Calculated properties

two-atom system of uncharged Xe and Au in free space, classical trajectories on the repulsive branch of the lowest potential curve found, at the stated c.m. energy / scalar-relativistic ωB97M-V (remark: not checked against measurements) / momentum-transfer cross section (at 100 eV): 5.91 Å² / momentum-transfer cross section (at 300 eV): 3.93 Å² / momentum-transfer cross section (at 1000 eV): 2.30 Å² / momentum-transfer cross section (at 3000 eV): 1.29 Å²
an isolated pair of neutral K and Hg atoms, lowest electronic state found, classical scattering by the repulsive part of the potential, by centre-of-mass energy / scalar-relativistic Hartree-Fock (remark: not checked against measurements) / momentum-transfer cross section (at 100 eV): 4.76 Å² / momentum-transfer cross section (at 300 eV): 2.86 Å² / momentum-transfer cross section (at 1000 eV): 1.55 Å² / momentum-transfer cross section (at 3000 eV): 0.805 Å²
an isolated pair of neutral H and Si atoms, lowest electronic state found, classical scattering by the repulsive part of the potential, by centre-of-mass energy / scalar-relativistic r2SCAN (remark: not checked against measurements) / momentum-transfer cross section (at 100 eV): 0.697 Å² / momentum-transfer cross section (at 300 eV): 0.246 Å² / momentum-transfer cross section (at 1000 eV): 0.0682 Å²
an isolated pair of neutral Sc and Xe atoms, lowest electronic state found, classical scattering by the repulsive part of the potential, by centre-of-mass energy / scalar-relativistic PBE0 (remark: not checked against measurements) / momentum-transfer cross section (at 100 eV): 5.13 Å² / momentum-transfer cross section (at 300 eV): 3.01 Å² / momentum-transfer cross section (at 1000 eV): 1.49 Å² / momentum-transfer cross section (at 3000 eV): 0.748 Å²
two-atom system of uncharged N and Bi in free space, classical trajectories on the repulsive branch of the lowest potential curve found, at the stated c.m. energy / scalar-relativistic Hartree-Fock (remark: not checked against measurements) / momentum-transfer cross section (at 100 eV): 3.40 Å² / momentum-transfer cross section (at 300 eV): 1.98 Å² / momentum-transfer cross section (at 1000 eV): 0.984 Å² / momentum-transfer cross section (at 3000 eV): 0.462 Å²
two-atom system of uncharged Cl and Zr in free space, classical trajectories on the repulsive branch of the lowest potential curve found, at the stated c.m. energy / scalar-relativistic r2SCAN (remark: not checked against measurements) / momentum-transfer cross section (at 100 eV): 4.07 Å² / momentum-transfer cross section (at 300 eV): 2.45 Å² / momentum-transfer cross section (at 1000 eV): 1.20 Å² / momentum-transfer cross section (at 3000 eV): 0.574 Å²
two-atom system of uncharged As and Y in free space, classical trajectories on the repulsive branch of the lowest potential curve found, at the stated c.m. energy / scalar-relativistic PBE0 (remark: not checked against measurements) / momentum-transfer cross section (at 100 eV): 4.56 Å² / momentum-transfer cross section (at 300 eV): 2.77 Å² / momentum-transfer cross section (at 1000 eV): 1.47 Å² / momentum-transfer cross section (at 3000 eV): 0.779 Å²
two-atom system of uncharged Mg and Ni in free space, classical trajectories on the repulsive branch of the lowest potential curve found, at the stated c.m. energy / scalar-relativistic MP2 (remark: not checked against measurements; less sure, as one determinant describes the pair poorly; far from CCSD(T), as second order isn't enough) / momentum-transfer cross section (at 100 eV): 2.78 Å² / momentum-transfer cross section (at 300 eV): 1.65 Å² / momentum-transfer cross section (at 1000 eV): 0.781 Å² / momentum-transfer cross section (at 3000 eV): 0.359 Å²
two-atom system of uncharged Ge and Se in free space, classical trajectories on the repulsive branch of the lowest potential curve found, at the stated c.m. energy / scalar-relativistic CCSD(T) (remark: not checked against measurements) / momentum-transfer cross section (at 100 eV): 3.89 Å² / momentum-transfer cross section (at 300 eV): 2.43 Å²
two-atom system of uncharged Al and Ir in free space, classical trajectories on the repulsive branch of the lowest potential curve found, at the stated c.m. energy / scalar-relativistic Hartree-Fock (remark: not checked against measurements) / momentum-transfer cross section (at 100 eV): 3.90 Å² / momentum-transfer cross section (at 300 eV): 2.40 Å² / momentum-transfer cross section (at 1000 eV): 1.25 Å² / momentum-transfer cross section (at 3000 eV): 0.630 Å²
an isolated pair of neutral Ru and Lu atoms, lowest electronic state found, classical scattering by the repulsive part of the potential, by centre-of-mass energy / scalar-relativistic ωB97M-V (remark: not checked against measurements) / momentum-transfer cross section (at 100 eV): 4.59 Å² / momentum-transfer cross section (at 300 eV): 3.12 Å² / momentum-transfer cross section (at 1000 eV): 1.87 Å² / momentum-transfer cross section (at 3000 eV): 1.06 Å²
two-atom system of uncharged Li and Rh in free space, classical trajectories on the repulsive branch of the lowest potential curve found, at the stated c.m. energy / scalar-relativistic ωB97M-V (remark: not checked against measurements) / momentum-transfer cross section (at 100 eV): 1.86 Å² / momentum-transfer cross section (at 300 eV): 1.00 Å² / momentum-transfer cross section (at 1000 eV): 0.445 Å² / momentum-transfer cross section (at 3000 eV): 0.175 Å²